{"compound": "C₅H₄O₃", "space_group": "P2₁/c", "method": "HSE06+D3", "shortest distance from C to its first shell of neighbours [Å]": 1.075, "longest distance from C to its first shell of neighbours [Å]": 1.453}
{"compound": "C₁₀H₈I₂N₂Pt", "space_group": "C2/c", "method": "HSE06+D3", "shortest distance from C to its first shell of neighbours [Å]": 1.081, "longest distance from C to its first shell of neighbours [Å]": 1.456}
{"compound": "Hf2CN", "space_group": "C2/m", "method": "DFT (r2SCAN)", "shortest distance from C to its first shell of neighbours [Å]": 2.264, "longest distance from C to its first shell of neighbours [Å]": 2.297}
{"compound": "C₆H₉N₃S₂", "space_group": "P2₁", "method": "rVV10", "shortest distance from C to its first shell of neighbours [Å]": 1.084, "longest distance from C to its first shell of neighbours [Å]": 1.693}